Calculated properties

When CrBrClF (space group P-1) is calculated with r2SCAN+rVV10, the mass density is 3.68 g/cm3, the energy above the lowest-energy combination of other phases is 64 meV/atom and the cohesive energy is 3.73 eV atom⁻¹.
When Rh(111) at −1% strain, 135 °C, 100 Pa is calculated with PBE, the minimum exchange energy with the second layer is 0.00 eV, the Ea(O + H) is 1.08 eV and the log10 t_clean (t_clean in seconds) is -0.45.
We ran r2SCAN on tetragonal GdThCN (space group P4/mmm) (remark: the magnetic order is undecided) and found that its magnetic moment is 1.72 μB/atom.
When alpha-lead orthovanadate is calculated with HSE06, the theoretical bandgap is 4.05 eV.
When orthorhombic rubidium tin bromide (RbSnBr3) (space group Pna2_1) is calculated with HSE06, the theoretical smallest valence-to-conduction band separation at the same k-point is 1.70 eV.
We ran the study of a defect (r2SCAN, against HSE06's band edges) on a Tl substitutional on Pb (TlPb) in lanarkite-type dilead molybdate and found that its mid-gap defect formation energy in the most favourable chemical-potential limit is 0.29 eV.
We ran PBE on a surface with H-Si-O-Si-F dimer units at a strain of +0.5% and found that its energy cost of strain and steric crowding is 0.00 eV per dimer and its ionization energy is 5.58 eV.
We ran r2SCAN (Freysoldt) on Al24Ga21B3N48 doped with tin and found that its (+/−) level depth is -0.277 eV, its effective electron correlation energy U is 0.656 eV and its vertical (optical) ionisation energy is 0.492 eV.